Simulation summary

Compound  Space group  Case  Theory  Result
Cl8Li2NpSn  P-1  Sn-119 Moessbauer spectrometry  r²SCAN  Sn isomer shift relative to CaSnO3 or SnO2 4.33 mm/s; nuclear quadrupole splitting of Sn 0.83 mm/s; electric field gradient Vzz at Sn -9.21 ×10²¹ V/m²; EFG asymmetry parameter η at the Sn site 0.75
FeGa3Sc3Sn2  P-62m  Sn-119 Moessbauer spectrometry  r²SCAN  Sn isomer shift relative to CaSnO3 or SnO2 1.80 mm/s; nuclear quadrupole splitting of Sn 0.94 mm/s; electric field gradient Vzz at Sn -11.4 ×10²¹ V/m²; EFG asymmetry parameter η at the Sn site 0.00
Ag2AuSe4Sn  I-42m  Sn-119 Moessbauer spectrometry  r2SCAN+rVV10  Sn isomer shift relative to CaSnO3 or SnO2 1.84 mm/s; nuclear quadrupole splitting of Sn 0.01 mm/s; electric field gradient Vzz at Sn -0.143 ×10²¹ V/m²; EFG asymmetry parameter η at the Sn site 0.00
CuS7SnTb3  P63  Sn-119 Moessbauer spectrometry  r²SCAN  Sn isomer shift relative to CaSnO3 or SnO2 1.37 mm/s; nuclear quadrupole splitting of Sn 0.26 mm/s; electric field gradient Vzz at Sn -3.14 ×10²¹ V/m²; EFG asymmetry parameter η at the Sn site 0.00
LiHgSnI3  P21/m  119Sn Mössbauer spectrum  r2SCAN+rVV10  Sn isomer shift relative to CaSnO3 or SnO2 4.03 mm/s; nuclear quadrupole splitting of Sn -0.18 mm/s; electric field gradient Vzz at Sn 2.19 ×10²¹ V/m²; EFG asymmetry parameter η at the Sn site 0.26
Cs3PSe7Sn  P-1  Sn-119 Moessbauer spectrometry  r2SCAN+rVV10  Sn isomer shift relative to CaSnO3 or SnO2 1.61 mm/s; nuclear quadrupole splitting of Sn 1.14 mm/s; electric field gradient Vzz at Sn 11.9 ×10²¹ V/m²; EFG asymmetry parameter η at the Sn site 1
YGaSn  I41md  119Sn Mössbauer spectrum  r²SCAN  Sn isomer shift relative to CaSnO3 or SnO2 1.73 mm/s; nuclear quadrupole splitting of Sn -0.71 mm/s; electric field gradient Vzz at Sn 7.71 ×10²¹ V/m²; EFG asymmetry parameter η at the Sn site 0.86
ZnSnP4O12  C2/c  119Sn Mössbauer spectrum  r²SCAN  Sn isomer shift relative to CaSnO3 or SnO2 4.72 mm/s; nuclear quadrupole splitting of Sn -0.41 mm/s; electric field gradient Vzz at Sn 4.80 ×10²¹ V/m²; EFG asymmetry parameter η at the Sn site 0.45
C2Hf4SnZn  P-6m2  Sn-119 Moessbauer spectrometry  r²SCAN  Sn isomer shift relative to CaSnO3 or SnO2 2.01 mm/s; nuclear quadrupole splitting of Sn 2.46 mm/s; electric field gradient Vzz at Sn -29.7 ×10²¹ V/m²; EFG asymmetry parameter η at the Sn site 0.00
F5SbSn  Pbcm  Sn-119 Moessbauer spectrometry  r2SCAN+rVV10  Sn isomer shift relative to CaSnO3 or SnO2 3.94 mm/s; nuclear quadrupole splitting of Sn 1.40 mm/s; electric field gradient Vzz at Sn -16.9 ×10²¹ V/m²; EFG asymmetry parameter η at the Sn site 0.07
PtS8Sn3  R-3m  Sn-119 Moessbauer spectrometry  r2SCAN+rVV10  Sn isomer shift relative to CaSnO3 or SnO2 1.19 mm/s; nuclear quadrupole splitting of Sn -0.38 mm/s; electric field gradient Vzz at Sn 4.40 ×10²¹ V/m²; EFG asymmetry parameter η at the Sn site 0.42
CCo4Mn2Sn2  I4/mmm  Sn-119 Moessbauer spectrometry  r²SCAN  Sn isomer shift relative to CaSnO3 or SnO2 1.37 mm/s; nuclear quadrupole splitting of Sn -0.43 mm/s; electric field gradient Vzz at Sn 5.24 ×10²¹ V/m²; EFG asymmetry parameter η at the Sn site 0.00
BiIn2Sn  P4mm  Sn-119 Moessbauer spectrometry  r2SCAN+rVV10  Sn isomer shift relative to CaSnO3 or SnO2 2.98 mm/s; nuclear quadrupole splitting of Sn -0.33 mm/s; electric field gradient Vzz at Sn 4.03 ×10²¹ V/m²; EFG asymmetry parameter η at the Sn site 0.00
NiRhSnTi  I-4m2  Sn-119 Moessbauer spectrometry  r²SCAN  Sn isomer shift relative to CaSnO3 or SnO2 1.27 mm/s; nuclear quadrupole splitting of Sn -0.62 mm/s; electric field gradient Vzz at Sn 7.44 ×10²¹ V/m²; EFG asymmetry parameter η at the Sn site 0.00
HoPtSn  P-62m  119Sn Mössbauer spectrum  r²SCAN  Sn isomer shift relative to CaSnO3 or SnO2 1.61 mm/s; nuclear quadrupole splitting of Sn -0.65 mm/s; electric field gradient Vzz at Sn 7.38 ×10²¹ V/m²; EFG asymmetry parameter η at the Sn site 0.59
Co4Sn4Sr3  I-43m  Sn-119 Moessbauer spectrometry  r²SCAN  Sn isomer shift relative to CaSnO3 or SnO2 1.87 mm/s
Nb14RhSn  Cmmm  Sn-119 Moessbauer spectrometry  r²SCAN  Sn isomer shift relative to CaSnO3 or SnO2 1.54 mm/s; nuclear quadrupole splitting of Sn 0.35 mm/s; electric field gradient Vzz at Sn -3.82 ×10²¹ V/m²; EFG asymmetry parameter η at the Sn site 0.81
CoScSn  Pnma  Sn-119 Moessbauer spectrometry  r²SCAN  Sn isomer shift relative to CaSnO3 or SnO2 1.61 mm/s; nuclear quadrupole splitting of Sn -0.75 mm/s; electric field gradient Vzz at Sn 8.76 ×10²¹ V/m²; EFG asymmetry parameter η at the Sn site 0.45
Na2SnSi2O7  P-1  119Sn Mössbauer spectrum  r²SCAN  Sn isomer shift relative to CaSnO3 or SnO2 -0.19 mm/s; nuclear quadrupole splitting of Sn 0.19 mm/s; electric field gradient Vzz at Sn -2.17 ×10²¹ V/m²; EFG asymmetry parameter η at the Sn site 0.53
In2Pd2Sn  Pmmn  Sn-119 Moessbauer spectrometry  r²SCAN  Sn isomer shift relative to CaSnO3 or SnO2 1.95 mm/s; nuclear quadrupole splitting of Sn -0.65 mm/s; electric field gradient Vzz at Sn 7.23 ×10²¹ V/m²; EFG asymmetry parameter η at the Sn site 0.73
O12P4Sn  C2/c  Sn-119 Moessbauer spectrometry  r²SCAN  Sn isomer shift relative to CaSnO3 or SnO2 -0.35 mm/s; nuclear quadrupole splitting of Sn 0.51 mm/s; electric field gradient Vzz at Sn -5.79 ×10²¹ V/m²; EFG asymmetry parameter η at the Sn site 0.58
Mg30O32SnZn  P4/mmm  Sn-119 Moessbauer spectrometry  r²SCAN  Sn isomer shift relative to CaSnO3 or SnO2 4.20 mm/s; nuclear quadrupole splitting of Sn -0.09 mm/s; electric field gradient Vzz at Sn 1.04 ×10²¹ V/m²; EFG asymmetry parameter η at the Sn site 0.00
CrLiS4Sn  Imma  Sn-119 Moessbauer spectrometry  r²SCAN  Sn isomer shift relative to CaSnO3 or SnO2 1.20 mm/s; nuclear quadrupole splitting of Sn 0.31 mm/s; electric field gradient Vzz at Sn -3.70 ×10²¹ V/m²; EFG asymmetry parameter η at the Sn site 0.33
MgZr4SnC2  P-6m2  119Sn Mössbauer spectrum  r²SCAN  Sn isomer shift relative to CaSnO3 or SnO2 2.09 mm/s; nuclear quadrupole splitting of Sn 2.70 mm/s; electric field gradient Vzz at Sn -32.5 ×10²¹ V/m²; EFG asymmetry parameter η at the Sn site 0.00
Ni6SnS2  I4mm  119Sn Mössbauer spectrum  r²SCAN  Sn isomer shift relative to CaSnO3 or SnO2 1.31 mm/s; nuclear quadrupole splitting of Sn -0.03 mm/s; electric field gradient Vzz at Sn 0.37 ×10²¹ V/m²
CrNi2O6Sn  R3  Sn-119 Moessbauer spectrometry  r²SCAN  Sn isomer shift relative to CaSnO3 or SnO2 0.28 mm/s; nuclear quadrupole splitting of Sn -0.25 mm/s; electric field gradient Vzz at Sn 3.04 ×10²¹ V/m²; EFG asymmetry parameter η at the Sn site 0.00
As4SiSnZn2  I-42m  Sn-119 Moessbauer spectrometry  r²SCAN  Sn isomer shift relative to CaSnO3 or SnO2 1.86 mm/s; nuclear quadrupole splitting of Sn -0.21 mm/s; electric field gradient Vzz at Sn 2.48 ×10²¹ V/m²; EFG asymmetry parameter η at the Sn site 0.00
SnTa2Ti  P4/mmm  Sn-119 Moessbauer spectrometry  r²SCAN  Sn isomer shift relative to CaSnO3 or SnO2 1.37 mm/s; nuclear quadrupole splitting of Sn -0.16 mm/s; electric field gradient Vzz at Sn 1.88 ×10²¹ V/m²; EFG asymmetry parameter η at the Sn site 0.00
AsLa4Se2Sn  P2/m  Sn-119 Moessbauer spectrometry  r2SCAN+rVV10  Sn isomer shift relative to CaSnO3 or SnO2 2.01 mm/s; nuclear quadrupole splitting of Sn 0.08 mm/s; electric field gradient Vzz at Sn -0.91 ×10²¹ V/m²; EFG asymmetry parameter η at the Sn site 0.76
Ag2La3Sn  Cmmm  Sn-119 Moessbauer spectrometry  r²SCAN  Sn isomer shift relative to CaSnO3 or SnO2 1.96 mm/s; nuclear quadrupole splitting of Sn -0.46 mm/s; electric field gradient Vzz at Sn 5.00 ×10²¹ V/m²; EFG asymmetry parameter η at the Sn site 0.84
EuF7Sn  P21/c  Sn-119 Moessbauer spectrometry  r²SCAN  Sn isomer shift relative to CaSnO3 or SnO2 -0.38 mm/s; nuclear quadrupole splitting of Sn 0.10 mm/s; electric field gradient Vzz at Sn -1.24 ×10²¹ V/m²; EFG asymmetry parameter η at the Sn site 0.22
SrLaCrSnO6  Pc  119Sn Mössbauer spectrum  r²SCAN  Sn isomer shift relative to CaSnO3 or SnO2 0.08 mm/s; nuclear quadrupole splitting of Sn -0.07 mm/s; electric field gradient Vzz at Sn 0.85 ×10²¹ V/m²; EFG asymmetry parameter η at the Sn site 0.50